DFT results

We ran r2SCAN+rVV10 on a Cl atom (bonded to Si of the surface) of reacted ClF3 (split into Cl (on Si) and 3 × F (on Si)) on Si(100)-(2×1), with one NH2 and one H on each dimer, and every NH2 on the same side of the row (coverage 0.85 per nm²) (remark: other products may be lower) and found that its adsorbate–substrate bond distance d(Cl–Si) is 2.06 Å and its height relative to the topmost heavy atom of the surface before adsorption is 0.9 Å.

When a Cl atom (in Cl4Si2; bonded to Si; one of 2 alike) of reacted Si2Cl6 (split into Cl4Si2 (on O and Ru) and 2 × Cl (on Ru)) on Ru(0001), with a quarter layer of O in hcp hollows (2×2) (coverage 0.99 per nm²) is calculated with r2SCAN+rVV10 (remark: other products may be lower), the bonded Cl–Si distance is 2.07 Å and the height relative to the topmost heavy atom of the surface before adsorption is 2.6 Å.

When a Cl atom (in Cl4Si2; bonded to Si, and to Hf of the surface; one of 2 alike) of reacted Si2Cl6 (split into Cl4Si2 (on Hf and O) and 2 × Cl (on Hf)) on bare monoclinic-phase HfO₂ (1̄11) substrate (coverage 0.76 per nm²) is calculated with r2SCAN+rVV10 (remark: other products may be lower), the bonded Cl–Si distance is 2.05 Å, the adsorbate–substrate bond distance d(Cl–Hf) is 3.11 Å and the height relative to the topmost heavy atom of the surface before adsorption is 1.9 Å.

When a Cl atom (in C3H7Cl2Si; bonded to Si; accepting an H bond from O; one of 2 alike) of reacted Si(nPr)Cl3 (split into C3H7Cl2Si (on O) and Cl (on Si)) on dried amorphous SiO2, with strained, exposed Si and 1.4 free OH per nm² (coverage 0.69 per nm²) is calculated with r2SCAN+rVV10 (remark: one small patch, and a learned potential made the glass; the surface is metastable, as it has a lower form; other products may be lower), the bonded Cl–Si distance is 2.06 Å, the H···acceptor distance of the hydrogen bond accepted from O is 2.49 Å and the height relative to the topmost heavy atom of the surface before adsorption is 1.2 Å.

We ran r2SCAN+rVV10 on a Cl atom (bonded to Si of the surface; one of 2 alike) of reacted SnCl4 (split into Cl2Sn (on Ni and Si) and 2 × Cl (on Si)) on clean NiSi(010) slab (Miller indices referred to the Pnma cell with b shortest) (coverage 0.89 per nm²) (remark: the thin slab distorts; the surface is metastable, as it has a lower form; other products may be lower) and found that its adsorbate–substrate bond distance d(Cl–Si) is 2.11 Å and its height relative to the topmost heavy atom of the surface before adsorption is 2.0 Å.

We ran r2SCAN+rVV10 on a Cl atom (in CH3Cl2Si; bonded to Si, and to Al of the surface) of reacted SiMeCl3 (split into CH3Cl2Si (on Al and O) and Cl (on Al)) on bare (0001) surface of α-Al₂O₃ (coverage 0.73 per nm²) (remark: other products may be lower) and found that its bonded Cl–Si distance is 2.17 Å, its adsorbate–substrate bond distance d(Cl–Al) is 2.38 Å and its height relative to the topmost heavy atom of the surface before adsorption is 2.4 Å.

When a Cl atom (in ClHSi; bonded to Si) of the adsorbed product of the step N-SiH2Cl* + H → N-SiHCl* + H2 (earlier: SiH2Cl2 binds at N-H and loses Cl as HCl) on β-Si₃N₄(0001) termination carrying 6.0 NH₂ + 6.0 NH per nm² (coverage 0.67 per nm²) is calculated with r2SCAN+rVV10 (remark: the product may have lower forms), the bonded Cl–Si distance is 2.09 Å and the height relative to the topmost heavy atom of the surface before adsorption is 2.7 Å.